Calculated properties

AlB2-type yttrium diboride
functional: PBE
DOS within ~0.4 eV of E_F: 0.338 states/eV per atom
direction-averaged ω_p: 5.189 eV
ω_p (basal plane): 5.388 eV
Drude plasma frequency for light polarized along c: 4.765 eV
directionally averaged resistivity–mean free path product: 11.54 10⁻¹⁶ Ω m²
resistivity–mean free path product in the basal plane: 10.48 10⁻¹⁶ Ω m²

LaAuSn (P63mc), Li substituting for Au, under +1.2% of biaxial strain in the (0001) plane, 25% Li
functional: PBE+SOC
DOS within ~0.4 eV of E_F: 0.235 states/eV per atom

SnCuLi2 (F-43m, No. 216), nickel-for-copper substitution, 25% Ni-doped
functional: PBEsol
remark: doubtful
DOS within ~0.4 eV of E_F: 0.341 states/eV per atom

Fe6ZrSiGe5 (P-6m2, No. 187)
functional: TPSS
DOS within ~0.4 eV of E_F: 0.894 states/eV per atom
spin polarization P close to the Fermi level: -33.86 %
largest local spin magnetic moment μ_spin: 1.461 μB

WRuIr2O8 (Pmmm), neutral O vacancy (next to 2 Ir and 1 Ru), 24-atom cell
functional: PBE
DOS within ~0.4 eV of E_F: 0.507 states/eV per atom

Re7B3 (P63mc, No. 186), sulfur-for-boron substitution, 16.7% S-doped
functional: PBE
DOS within ~0.4 eV of E_F: 0.588 states/eV per atom

delta-Al3Pd2 (P-3m1, No. 164)
functional: r2SCAN
DOS within ~0.4 eV of E_F: 0.227 states/eV per atom

MoPtO4 (Cmmm, No. 65), neutral vacancy on the molybdenum sublattice, 24-atom supercell
functional: PBEsol
DOS within ~0.4 eV of E_F: 0.436 states/eV per atom

niobium digermanide (P3212, No. 153), neutral vacancy on the germanium sublattice, 27-atom supercell
functional: PBEsol
remark: doubtful: the average over energy may be far from the value at the Fermi level itself, and can even change the other way
DOS within ~0.4 eV of E_F: 0.396 states/eV per atom

Os4Al13 (C2/m, No. 12), cadmium-for-aluminum substitution (site 1 of 7), 3.85% Cd-doped
functional: PBE
DOS within ~0.4 eV of E_F: 0.262 states/eV per atom

Al2B2P3N (Pm)
functional: PBE+D3(BJ)
DOS within ~0.4 eV of E_F: 0.086 states/eV per atom

NbV5Ga2 (P-4m2)
functional: BLYP
DOS within ~0.4 eV of E_F: 1.380 states/eV per atom

zeta′-SnAu5, palladium-for-gold substitution (next to 10 Au and 2 Sn), 5% Pd-doped
functional: PBEsol
DOS within ~0.4 eV of E_F: 0.297 states/eV per atom

W3TaSi8 (Fmmm, No. 69), neutral vacancy on the silicon sublattice (next to 5 Si, 2 Ta and 3 W), 24-atom supercell
functional: PBEsol
DOS within ~0.4 eV of E_F: 0.359 states/eV per atom

C49 zirconium disilicide, neutral boron interstitial, 30-atom supercell
functional: LAK
DOS within ~0.4 eV of E_F: 0.342 states/eV per atom

Ga2Au4Li8AsP (Pm, No. 6)
functional: PBE
DOS within ~0.4 eV of E_F: 0.227 states/eV per atom

WTi3Si8 (C2, No. 5), germanium-for-silicon substitution (next to 2 Si and 4 Ti), substituted fraction x = 1/24
functional: r2SCAN+SOC
DOS within ~0.4 eV of E_F: 0.379 states/eV per atom

Si4C3Ge (P-4m2, No. 115), neutral fluorine interstitial, 32-atom supercell
functional: PBEsol
DOS within ~0.4 eV of E_F: 0.162 states/eV per atom

Cu2SrAs2 (I4/mmm, No. 139), neutral antisite arsenic on the copper sublattice, 25-atom supercell
functional: PBEsol
DOS within ~0.4 eV of E_F: 0.326 states/eV per atom

MnNi6Se8 (Fm-3m, No. 225)
functional: r2SCAN
DOS within ~0.4 eV of E_F: 0.653 states/eV per atom
spin polarization P close to the Fermi level: -14.19 %
largest local spin magnetic moment μ_spin: 3.251 μB

Li3Pb (Fm-3m), neutral H interstitial, 32-atom cell
functional: PBE
DOS within ~0.4 eV of E_F: 0.305 states/eV per atom

Ga2Fe6C (P4/mmm, No. 123), zinc-for-gallium substitution, 12.5% Zn-doped
functional: PBEsol
DOS within ~0.4 eV of E_F: 0.820 states/eV per atom
spin polarization P close to the Fermi level: -47.78 %
total spin moment per cell: 41.51 μB
largest local spin magnetic moment μ_spin: 2.248 μB

body-centered tetragonal indium, substitutional gallium, 12.5% Ga-doped
functional: LDA
remark: doubtful: the k-mesh, or the interpolation on it, may be too coarse
DOS within ~0.4 eV of E_F: 0.461 states/eV per atom

W4Nb (R-3m, No. 166), tantalum-for-niobium substitution, 14.3% Ta-doped
functional: rSCAN
DOS within ~0.4 eV of E_F: 0.390 states/eV per atom

Mo2WNbS8 (P1, No. 1)
functional: GFN1-xTB (tight binding)
DOS within ~0.4 eV of E_F: 0.343 states/eV per atom

Cu3SbSe4 (I-42m)
functional: PBE
DOS within ~0.4 eV of E_F: 0.439 states/eV per atom

Ga3AsSb2 (P3m1, No. 156), tin-for-antimony substitution (site 1 of 2), substituted fraction x = 1/8
functional: PBE
DOS within ~0.4 eV of E_F: 0.134 states/eV per atom

TiZrSi4 (Amm2, No. 38), molybdenum-for-titanium substitution, substituted fraction x = 1/5
functional: r2SCAN
DOS within ~0.4 eV of E_F: 0.310 states/eV per atom

beta-strontium disilicide, barium-for-strontium substitution, substituted fraction x = 1/10
functional: r2SCAN
DOS within ~0.4 eV of E_F: 0.290 states/eV per atom

Zr2InC MAX phase (P63/mmc), neutral In vacancy, 32-atom cell
functional: r2SCAN
DOS within ~0.4 eV of E_F: 0.378 states/eV per atom

zirconium carbosulfide MAX phase (P63/mmc, No. 194), chlorine-for-sulfur substitution, 25% Cl-doped
functional: PBE
DOS within ~0.4 eV of E_F: 0.306 states/eV per atom

Hf2Au (I4/mmm), under -0.75% of biaxial strain in the (001) plane
functional: PBEsol
DOS within ~0.4 eV of E_F: 0.482 states/eV per atom